At the DFT (r2SCAN) level, rhombohedral Li4GaAl3O8 (space group R-3m) shows a field gradient Vzz (Ga) of 2.09 ×10²¹ V/m², a field gradient's asymmetry (Ga) of 0.00, a quadrupole coupling size (Ga) of 8.63 MHz, a highest NQR line (Ga) of 4.31 MHz, a field gradient Vzz (Al) of 0.60 ×10²¹ V/m² and a field gradient's asymmetry (Al) of 0.27. According to DFT (r2SCAN), tetragonal Ba4PuN5 (space group I4) has a field gradient Vzz (Ba) of 16.4 ×10²¹ V/m², a field gradient's asymmetry (Ba) of 0.96, a quadrupole coupling size (Ba) of 93.4 MHz and a highest NQR line (Ba) of 53.4 MHz. According to r²SCAN+rVV10, K2Cu2HgCl6 (space group C2/m) has a field gradient Vzz (K) of -0.75 ×10²¹ V/m², a field gradient's asymmetry (K) of 0.40, a quadrupole coupling size (K) of 1.10 MHz, a highest NQR line (K) of 0.564 MHz, a field gradient Vzz (Cu) of 11.0 ×10²¹ V/m² and a field gradient's asymmetry (Cu) of 0.06. At the DFT (r2SCAN) level, orthorhombic NbFeNiRu (space group Pmmm) shows a field gradient Vzz (Ni) of 2.16 ×10²¹ V/m², a field gradient's asymmetry (Ni) of 0.10, a quadrupole coupling size (Ni) of 8.48 MHz, a highest NQR line (Ni) of 4.24 MHz, a field gradient Vzz (Ru) of -6.11 ×10²¹ V/m² and a field gradient's asymmetry (Ru) of 0.17.